Simulation summary

ordered In0.2Al0.8N in #44 by PBEsol => bulk modulus K 185 GPa
K2Na2TiTe4 in C222, -1% biaxial strain in the (100) plane by r2SCAN (remark: without LO-TO splitting) => highest Γ-point phonon frequency 290 1/cm
BaSrMgMoO6 in #216 by PBEsol => Debye temperature from elastic constants 536.8 K
TiHf2 in #65 by r2SCAN => lowest zone-center optical phonon frequency (negative if imaginary) -72.36 1/cm
BeAg2SnTe4 in #82 by CAM-B3LYP => mean atomic volume 30.8 Å^3/atom
B3 BeSe, +1.12% shear deformation between [001] and [110] by DSH => calculated band gap E_g 3.92 eV [experiment: unstrained BeSe (F-43m): band gap 4.2 eV]
Au2CdZn3AlGaS8 in #1 by BLYP+D3 (remark: doubtful) => directional harmonic mean hole mass ⟨1/m_h*⟩⁻¹ 1.237 m_e
SO2 in #43 by HSE06 => calculated band gap E_g 5.02 eV